Calculated properties

the Mo vacancy on bcc Mo(111), ideal cut by PBEsol (remark: not checked against measurements; this ideal face wouldn't be stable in equilibrium) => energy of formation, E_f, measured from the bulk 0.65 eV
CH₃NCCH adsorbed on the Ru (101̄1) facet by RPBE//rev-vdW-DF2 (remark: the same calculation in rev-vdW-DF2 missed its lab check) => formation energy E_f with respect to gaseous CH₄, NH₃ and H₂ 3.55 eV
interstitial O₂ in low-density a-InGaZnO₄ (4.75 g/cm³), EF = E_CBM, with respect to O₂(g), site bordering a void, geometry at charge 0: spin-triplet O₂, both O atoms without metal bonds by HISS (remark: a learned potential made the glass; not checked against measurements, and a related check on crystals missed; without dispersion; one site in one model) => E_form, charge state 0 -0.04 eV, E_form, charge state -1 -1.39 eV, E_form, charge state -2 -1.77 eV
V_O near the interface of m-HfO₂ (001) over amorphous SiO₂, 2.5 Å into the monoclinic HfO2 from interface 1, at a site bonded to 4 Hf, Fermi level at the VBM of monoclinic HfO2, against O2 molecules by HSE06 (remark: one site in one model; not checked against measurements) => E_form(q = +2) -0.79 eV, E_form(q = +1) 2.81 eV, E_form(q = 0) 6.27 eV, E_form(q = -1) 11.36 eV, E_form(q = -2) 16.85 eV
SiHF₂ adsorbed on the Ir (211) facet by rev-vdW-DF2 (remark: this method missed its lab check) => formation energy E_f with respect to gaseous HF, SiH₄ and H₂ -3.87 eV
an interstitial N2 molecule in amorphous In-Ga-Zn oxide (In:Ga:Zn = 2:1:2), at a site beside a void where it rests at charge 0 as an N2 molecule, with N bonded to no metal, and N bonded to Zn at 2.41 Å, Fermi level at the conduction band minimum, against N2 gas by DD-PBE0 (remark: a learned potential made the glass; not checked against measurements; without dispersion; one site in one model) => E_form, charge state 0 1.46 eV
Rh(CH3C(O)CC(CH3)O)(acac) adsorbed on Al/Rh-terminated RhAl(110), acac: acetylacetonate by r2SCAN+rVV10//rev-vdW-DF2 (remark: the same calculation in rev-vdW-DF2 missed its lab check) => formation energy (reference phases: Rh(s), CH₄(g), H₂O(g), H₂(g)) 10.46 eV
SiH adsorbed on the Rh (211) facet by rev-vdW-DF2 (remark: this method missed its lab check) => ΔE_form (ref. SiH₄(g) and H₂(g)) -2.67 eV
Mo(HF)NF₃(ads) on β-Mo₂N(001) (Mo/N-term.) by rev-vdW-DF2 (remark: this method missed its lab check; some starts fell apart, so it may be short-lived) => formation energy (reference phases: Mo(s), HF(g), NH₃(g), H₂(g)) -4.64 eV
atomic Si adsorbed on Si-terminated tetragonal MoSi2(112) by r2SCAN+rVV10//rev-vdW-DF2 (remark: the same calculation in rev-vdW-DF2 missed its lab check) => ΔE_form (ref. SiH₄(g) and H₂(g)) -0.07 eV